Formula, Symmetry, Case, Method, Remark, Result
"free-standing Hf0.5Zr0.5O2 slab (parent phase: antipolar orthorhombic Pbca, orientation: (011), cation layers: 3)", -, "indexed on a 10.0 × 5.2 × 5.1 Å cell, Hf and Zr in alternate planes, bare", r²SCAN+rVV10, "not checked against measurements; the film left that phase as it relaxed, and what it became depends on the search", "effective coordination number in cation layer 1, counted from the surface with the higher vacuum level 4.9; effective coordination number in cation layer 2, counted from the surface with the higher vacuum level 5.5; effective coordination number in cation layer 3, counted from the surface with the higher vacuum level 5.0"
single Zr atom adsorbed on graphene, -, -, r²SCAN+rVV10, -, "closest C separation at the diffusion saddle point (lowest-barrier hop) 2.38 angstrom; height above the topmost atom of the clean surface at the saddle point of the lowest-barrier hop 2.12 angstrom; QTAIM (Bader) charge at the saddle point of the lowest-barrier hop 0.74 e; abs(μ_spin) on the adatom (Hirshfeld, easiest-hop saddle) 2.66 μB"
non-crystalline In-Ga oxide of metal composition In:Ga = 3:1, -, "O atom (bonded to 4 In; 3.81 Å from the defect) at interstitial H (charge +1; as a hydroxyl; nearest metals In at 2.6 Å, In at 2.7 Å, In at 2.8 Å, Ga at 2.9 Å and In at 3.5 Å)", r²SCAN, "not checked against measurements; a learned potential made the glass; without the cell's charged background, about 0.2 eV higher per unit of positive charge; with the core hole its sign may differ", "ΔE_B(O 1s, initial state) with respect to the pristine-film O average 0.08 eV; initial-state oxygen 1s core-electron binding energy minus that of the same atom without the defect 0.30 eV"
5-layer stack of BN in Ab Ca Bc Cb Ba stacking, -, "sites lettered from the bottom, anions in capitals", LDA, not checked against measurements, "V_2 − V_1 (mean electrostatic potential at each layer's atoms, layers numbered from the bottom) -131.3 mV; V_3 − V_2 (mean electrostatic potential at each layer's atoms, layers numbered from the bottom) -145.4 mV; V_4 − V_3 (mean electrostatic potential at each layer's atoms, layers numbered from the bottom) 0.1 mV; V_5 − V_4 (mean electrostatic potential at each layer's atoms, layers numbered from the bottom) 129.0 mV"
aqueous Si-Ge scission with HF2⁻ as the etching species (Si(GeH3)F2-GeH3 cluster for SiGe), -, "3 further explicit waters, etchant at 1 mol/L, associative path", LC-ωPBE-D3(BJ)/SMD//B3LYP-D4, "this method missed its lab check; the change with temperature is unreliable; B3LYP-D4 and ωB97M-V disagree, so the saddle may be misplaced; ωB97M-V's barriers for Ge and SiGe are far above those from measured etch rates", "log₁₀(k_TST/s⁻¹) per bond (80 °C, [etchant] = 1 M) 1.7"
single Bi atom on freestanding 1H-WS2 monolayer with an S divacancy formed by removing the top and bottom S atoms of one column, -, -, HSE06+rVV10 on r²SCAN+rVV10 geometries, not checked against measurements, barrier to cross the sheet from its landing position 4.91 eV
interstitial O near the interface of amorphous HfO2 on amorphous In3GaZn2O8, -, "1.0 Å into the amorphous HfO2 from interface 1, bonded to 1 In + 2 O at charge +2, bonded to 1 Hf + 1 In + 1 Zn at charge -2", HISS, one site in one model; the same calculation in HSE06 missed its lab check, (+1/0) charge transition level above the a-In3GaZn2O8 VBM 1.57 eV; (0/-2) charge transition level above the a-In3GaZn2O8 VBM 2.11 eV
gas-phase addition of SiH2Cl2 to MoO2Br2 to form MoO(SiH2ClO)Br2Cl, -, -, PW6B95-D3(BJ)//ωB97X-D3(BJ), not checked against measurements, "Δ‡H at 298 K (singlet PES, referenced to separated reactants) 63.2 kJ/mol"
dissociative electron attachment to gas-phase IF6 yielding IF5⁻ + F, -, -, ωB97M-V//ωB97X-D3(BJ), not checked against measurements, thermodynamic energy threshold E_thr at 0 K -1.48 eV
β-Si3N4, P63/m, "Ge on Si's site next to interstitial O, charge -1, spin 1/2, about C1 symmetry, nucleus: N with 3 Si at 1.73 to 1.75 Å, 4.88 Å from the atom with the most spin", r²SCAN on HSE06 geometries, this charge is never the stable one; in a test radical the isotropic part was over 25% off the all-electron value, isotropic hyperfine parameter A_iso of ¹⁴N 1.51 MHz; nitrogen-14 anisotropic hyperfine parameter (A∥ − a)/2 0.57 MHz
polar orthorhombic ZrO2 (space group 29) with cation-site Ba at 3.12% and compensating O vacancies on 1.56% of the O sublattice, -, "(001) film at +1% biaxial strain, one quasi-random Zr31BaO63 cell", LDA, not checked against measurements, computed band gap (counting any defect levels) 3.65 eV
bare Co(0001) vs. a-SiO2 (4.1 OH/nm²), -, "initial uptake of HfCl4 after the inhibitor ethanol (100 Pa; a full layer wherever it stays), precursor at 10 Pa", transition-state theory on r²SCAN+rVV10 (no better than guessing on published processes), "this method missed its lab check on sticking probabilities; first steps on ideal surfaces, not a film's selectivity; one patch of a glass that a learned potential made; the limits are for a further step that takes 1 s or no time; the slab has a lower form; this approach missed its lab check on selectivity; uptake on Co(0001) is rough", "lower bound on the uptake rate on Co(0001) relative to that on SiO2 at 150 °C, as log10 -6.8; lower bound on the uptake rate on Co(0001) relative to that on SiO2 at 250 °C, as log10 -8.6; lower bound on the uptake rate on Co(0001) relative to that on SiO2 at 350 °C, as log10 -9.8; upper end of the range of log10(rate on Co(0001) / rate on SiO2) for uptake at 150 °C -5.7; upper end of the range of log10(rate on Co(0001) / rate on SiO2) for uptake at 250 °C -5.5; upper end of the range of log10(rate on Co(0001) / rate on SiO2) for uptake at 350 °C -5.3"